First-principles data

At the r²SCAN level, the orthorhombic SrLa₂Ga₂O₇ (115) surface in Ama2, #40 shows a γ_surf of 1.3 J m-2.

At the r²SCAN level, the tetragonal Ac₃Cu₄Si₄ (111) surface in P4̄m2, #115 shows a γ_surf of 1.1 J m-2.

At the r2SCAN+rVV10 level, the orthorhombic Na₂CdTe₂ (121) surface in Ibam, #72 shows a γ_surf of 0.4 J m-2.

At the r²SCAN level, the monoclinic La₂CrRuO₆ (100) surface in P2₁/c, #14 shows a γ_surf of 1.4 J m-2.